Computed values

## isolated neutral N–Ga atom pair, lowest-lying state found, measured from the free-atom dissociation limit
scalar-relativistic PBE0 results
remark: not checked against measurements
interatomic potential energy U(r) at r = 0.9 Å: 49.30 eV
interatomic potential energy U(r) at r = 1 Å: 29.40 eV
interatomic potential energy U(r) at r = 1.1 Å: 16.82 eV
interatomic potential energy U(r) at r = 1.2 Å: 8.968 eV
interatomic potential energy U(r) at r = 1.3 Å: 4.211 eV
interatomic potential energy U(r) at r = 1.4 Å: 1.464 eV

## isolated neutral Cr–Ni atom pair, lowest-lying state found, measured from the free-atom dissociation limit
scalar-relativistic CCSD(T) results
remark: not checked against measurements
interatomic potential energy U(r) at r = 0.25 Å: 7347.6 eV
interatomic potential energy U(r) at r = 0.3 Å: 4726.6 eV
interatomic potential energy U(r) at r = 0.35 Å: 3212.3 eV
interatomic potential energy U(r) at r = 0.4 Å: 2282.5 eV
interatomic potential energy U(r) at r = 0.45 Å: 1605.2 eV
interatomic potential energy U(r) at r = 0.5 Å: 1118.1 eV

## isolated neutral Ca–V atom pair, lowest-lying state found, measured from the free-atom dissociation limit
scalar-relativistic CCSD(T) results
remark: not checked against measurements
interatomic potential energy U(r) at r = 0.7 Å: 309.0 eV
interatomic potential energy U(r) at r = 0.8 Å: 181.8 eV
interatomic potential energy U(r) at r = 0.9 Å: 115.5 eV
interatomic potential energy U(r) at r = 1 Å: 76.06 eV
interatomic potential energy U(r) at r = 1.1 Å: 49.96 eV
interatomic potential energy U(r) at r = 1.3 Å: 22.25 eV

## an isolated pair of neutral Ag and Tl atoms, lowest electronic state found, relative to the separate atoms
scalar-relativistic Hartree-Fock results
remark: not checked against measurements
interatomic potential energy U(r) at r = 0.9 Å: 506.3 eV
interatomic potential energy U(r) at r = 1 Å: 325.3 eV
interatomic potential energy U(r) at r = 1.1 Å: 212.2 eV